Ruddlesden-Popper K₃Zn₂F₇ by r²SCAN → mh (∥ ab) 1.1 m_e
Ca₂Pd₇GaP₃ (calcium palladium gallium phosphide) (#119) by r²SCAN → average volume of calcium atoms by Bader partitioning 12.8 Å³, average volume of palladium atoms by Bader partitioning 18.2 Å³, average volume of gallium atoms by Bader partitioning 12.8 Å³, average volume of phosphorus atoms by Bader partitioning 17.4 Å³
Ag-In-Ga compound Ag₆In₅Ga (#71) by r²SCAN → maximum ρλ over the transport axes 11.9 ×10⁻¹⁶ Ω m²
CuHgSI (#33) by r2SCAN+rVV10 → average electron effective mass 0.25 m_e
Sc₂ZrMoO₈ (scandium zirconium molybdenum oxide) (#65) by r²SCAN → b-axis hole effective mass 1.8 m_e, mh* along c 2.2 m_e, m*h,a 2.5 m_e
Sr₂RhSi (strontium rhodium silicide) (#38) by r²SCAN → average Bader charge of Sr 1.29 e, average Bader charge of Rh -1.88 e, average Bader charge of Si -0.70 e
Ta-Rh-Ga compound Ta₂RhGa₃ (#194) by r²SCAN → Ta 5d partial density of states at the Fermi level per eV per Ta atom 0.87, Rh 4d partial density of states at the Fermi level per eV per Rh atom 0.76, Ga 4s partial density of states at the Fermi level per eV per Ga atom 0.011, Ga 4p partial density of states at the Fermi level per eV per Ga atom 0.12
B₆N₆H₁₀ (#15) by r2SCAN+rVV10 → average Bader charge of B 2.20 e, average Bader charge of N -1.99 e, average Bader charge of H -0.13 e
La₅GaSe₈ (lanthanum gallium selenide) (#82) by r2SCAN+rVV10 → average volume of lanthanum atoms by Bader partitioning 21.4 Å³, average volume of gallium atoms by Bader partitioning 21.2 Å³, average volume of selenium atoms by Bader partitioning 30.5 Å³
C₂H₈MnN₁₀ (#4) by r2SCAN+rVV10 → EFG tensor eigenvalue Vzz for Mn 0.63 ×10²¹ V/m², asymmetry parameter of the electric field gradient at Mn 0.26, Mn NQCC (absolute value) 5.04 MHz, highest-frequency Mn NQR line 1.49 MHz
C₁₂H₁₈ (#148) by r2SCAN+rVV10 → E_form -0.13 eV atom⁻¹
Sn4OS3 (Pmn21) by r2SCAN+rVV10 → average volume of tin atoms by Bader partitioning 24.2 Å³, average volume of oxygen atoms by Bader partitioning 14.7 Å³, average volume of sulfur atoms by Bader partitioning 29.2 Å³
Zr₄CN₃ (#166) by r²SCAN → incompressibility 253 GPa
BiRhS₂ (bismuth rhodium sulfide) (#166) by r²SCAN → incompressibility 91 GPa
Sr-Pt-Bi compound SrPtBi (#62) by r2SCAN+rVV10 → average volume of strontium atoms by Bader partitioning 18.9 Å³, average volume of platinum atoms by Bader partitioning 29.5 Å³, average volume of bismuth atoms by Bader partitioning 28.4 Å³
Hg₂TeS (#115) by r2SCAN+rVV10 → reflectance at 450 nm 30 %, reflectance at 550 nm 31 %, reflectance at 633 nm 32 %, reflectance at 650 nm 32 %